DFT results

In$_{2}$Al$_{5}$P$_{7}$ (R3m) was studied in PBE, where its m$_{h}$* (harmonic average over directions) equals 0.362 m_e.
ordered GeSe$_{0.5}$Te$_{0.5}$ (Cm) was studied in r2SCAN (remark: doubtful), where its m$_{h}$* (harmonic average over directions) equals 0.222 m_e.
ordered W$_{0.5}$Mo$_{0.5}$SSe (Pm) ((001) biaxial strain, ε$_{∥}$ = -4.5%, ε$_{⊥}$ = 0) was studied in GLLB-SC, where its m$_{h}$* (harmonic average over directions) equals 0.980 m_e.
Na$_{3}$BN$_{2}$ (P2$_{1}$/c) ((100) biaxial strain, ε$_{∥}$ = +1.6%, ε$_{⊥}$ = 0) was studied in revTPSS, where its m$_{h}$* (harmonic average over directions) equals 3.441 m_e.
Within r2SCAN, Cd5S4Te (I-4m2) (remark: doubtful) is found to have a m$_{h}$* (harmonic average over directions) of 0.577 m_e.
Ga8Te2Se3S3 (P3m1) was studied in LDA, where its m$_{h}$* (harmonic average over directions) equals 0.250 m_e.
Within PBEsol, InAl2As2Sb (P3m1) (remark: doubtful: the gap is so narrow that the bands may be inverted) is found to have a m$_{h}$* (harmonic average over directions) of 0.115 m_e.
Within SCAN, a sheet of Mo2S3Se (+0.75% uniaxial strain along a shortest lattice vector) is found to have a m$_{h}$* (harmonic average over directions) of 2.698 m_e.
Within GLLB-SC, Ti2Pt2GeSi (R3m) is found to have a m$_{h}$* (harmonic average over directions) of 0.673 m_e.
A two-dimensional structure of TiZr$_{2}$S$_{4}$Se$_{2}$ was studied in PBE, where its m$_{h}$* (harmonic average over directions) equals 0.181 m_e.
Within r2SCAN, CsCNS (Pnma) (biaxial ε$_{∥}$ = +1%, (001) plane) is found to have a m$_{h}$* (harmonic average over directions) of 4.637 m_e.
ordered W$_{0.25}$Mo$_{0.75}$S$_{2}$ (Pmm2) ((001) biaxial strain, ε$_{∥}$ = +2.4%, ε$_{⊥}$ = 0) was studied in GFN1-xTB (tight binding) (remark: doubtful: it relaxed to a cell whose proportions differ from the given one's by over 8%), where its m$_{h}$* (harmonic average over directions) equals 1.077 m_e, its E$_{strain}$ equals 7.740 meV atom⁻¹ and its average in-plane stress (σ$_{xx}$ + σ$_{yy}$)/2 (tensile > 0) equals 2.729 GPa.
A two-dimensional structure of ordered W$_{0.25}$Mo$_{0.75}$S$_{0.25}$Se$_{1.75}$ (biaxially strained in plane by -1%) was studied in PBE, where its m$_{h}$* (harmonic average over directions) equals 0.605 m_e, its E$_{strain}$ equals 2.968 meV atom⁻¹ and its mean normal membrane stress (tension positive) equals -1.446 N/m.
hexagonal CdTe (biaxial ε$_{∥}$ = +2%, (0001) plane) was studied in r2SCAN+rVV10, where its m$_{h}$* (harmonic average over directions) equals 0.191 m_e. Experiment gives unstrained CdTe (F-43m) a hole mass of 0.72 m_e.
Within LDA, ordered SnS$_{0.5}$Se$_{0.5}$ (P2$_{1}$/m) (remark: doubtful) is found to have a m$_{h}$* (harmonic average over directions) of 0.412 m_e.
Within r2SCAN, HfGeSi$_{2}$O$_{8}$ (P3) (remark: doubtful) is found to have a m$_{h}$* (harmonic average over directions) of 2.388 m_e.
chalcopyrite ZnGeP$_{2}$ (I$\bar{4}$2d) was studied in r2SCAN+D3(BJ), where its m$_{h}$* (harmonic average over directions) equals 0.233 m_e. Experiment gives it a hole mass of 0.5 m_e (260 to 430 K, transport).
Within SCAN, Ba2PbSn3O9 (P4/mmm) (remark: doubtful) is found to have a m$_{h}$* (harmonic average over directions) of 1.586 m_e.
Ti$_{2}$Si$_{3}$C$_{5}$ (P3m1) was studied in PBE, where its m$_{h}$* (harmonic average over directions) equals 1.838 m_e.
ordered Sn$_{0.5}$Si$_{4.5}$C (P3) ((0001) biaxial strain, ε$_{∥}$ = +2%, ε$_{⊥}$ = 0) was studied in GFN1-xTB (tight binding), where its m$_{h}$* (harmonic average over directions) equals 0.874 m_e, its E$_{strain}$ equals 12.21 meV atom⁻¹ and its average in-plane stress (σ$_{xx}$ + σ$_{yy}$)/2 (tensile > 0) equals 5.141 GPa.
Within r2SCAN+D3(BJ), ordered AlSe$_{0.75}$S$_{0.25}$ (P3m1) (biaxial ε$_{∥}$ = +2.4%, (0001) plane) is found to have a m$_{h}$* (harmonic average over directions) of 0.529 m_e, an E$_{strain}$ of 10.50 meV atom⁻¹ and an average in-plane stress (σ$_{xx}$ + σ$_{yy}$)/2 (tensile > 0) of 2.844 GPa.
ordered Ge$_{1.5}$Si$_{1.5}$N$_{4}$ (R3) was studied in AM05 (remark: doubtful), where its m$_{h}$* (harmonic average over directions) equals 1.436 m_e.
Within PBE, Pb2ZrSnO6 (P4/mmm) (at 2.5 GPa) (remark: doubtful) is found to have a m$_{h}$* (harmonic average over directions) of 1.671 m_e.
GeCr2SiTe6 (R3) was studied in r2SCAN+rVV10 (remark: doubtful), where its m$_{h}$* (harmonic average over directions) equals 0.313 m_e.
ordered Sn$_{0.5}$Si$_{0.5}$C (P6$_{3}$mc) (sheared by +3% between the [1$\bar{1}$00] and [0001] axes) was studied in LDA, where its m$_{h}$* (harmonic average over directions) equals 0.480 m_e.
Within optB86b-vdW, ordered Hf$_{0.25}$Ti$_{0.75}$O$_{2}$ (C2/m) is found to have a m$_{h}$* (harmonic average over directions) of 2.927 m_e.
In2Ga3As5 (R3m) (on the lattice of In2Ga3P5) was studied in PBEsol, where its m$_{h}$* (harmonic average over directions) equals 0.101 m_e.
Within PBEsol, SbB2N3 (C2/m) (remark: doubtful) is found to have a m$_{h}$* (harmonic average over directions) of 0.815 m_e.
ordered Y$_{3}$In$_{0.5}$Al$_{0.5}$N$_{4}$ (C2/m) was studied in PBEsol, where its m$_{h}$* (harmonic average over directions) equals 0.693 m_e.
La$_{5}$YO$_{9}$ (P3m1) was studied in PBE (remark: doubtful), where its m$_{h}$* (harmonic average over directions) equals 4.497 m_e.
ordered LiTa$_{0.5}$Nb$_{0.5}$O$_{3}$ (C2) (+1% [001] uniaxial strain, lateral dimensions fixed) was studied in PBE, where its m$_{h}$* (harmonic average over directions) equals 1.557 m_e.
PbGe$_{4}$Se$_{3}$Te$_{2}$ (R3m) (biaxial ε$_{∥}$ = +2.4%, (0001) plane) was studied in optB88-vdW (remark: doubtful), where its m$_{h}$* (harmonic average over directions) equals 0.248 m_e.